Calculated properties

| Crystal | Case | Theory | Remark | ¹⁷O Fermi contact term [MHz] | A_dip(¹⁷O) (A∥ = A_iso + 2A_dip) [MHz] | Quadrupolar coupling constant χ of oxygen-17 [MHz] | Voronoi spin population of the atom [electrons] |
|---|---|---|---|---|---|---|---|
| monoclinic hafnium dioxide | La_{Hf}-La_{Hf}, charge -1, spin 1/2, about C1 symmetry, nucleus: O with 2 Hf at 2.15 to 2.16 Å and 1 La at 2.54 Å, with the most spin | PBEsol on HSE06 geometries | this charge is never the stable one | -24.2 | -85.2 | -9.24 | 0.574 |